Calculated properties

Ga_As near the Al2O3/cation-terminated In0.5Ga0.5As(001) interface, interface 1 (Al2O3 on the upper cation-terminated (001) face of In0.5Ga0.5As), 5.0 Å into In0.5Ga0.5As, bonded to 2 Ga + 2 In by HSE (remark: one site in one model; one charge is only metastable; this method missed its lab check) => vertical level above valence band of In0.5Ga0.5As (charge -1 to -2) 1.02 eV, relaxation energy after the vertical transition (charge -1 to -2) 0.26 eV, vertical level above valence band of In0.5Ga0.5As (charge -2 to -1) 0.51 eV, relaxation energy after the vertical transition (charge -2 to -1) 0.25 eV, mass-weighted displacement ΔQ between the charge states (-1/-2) 4.3 amu^½ Å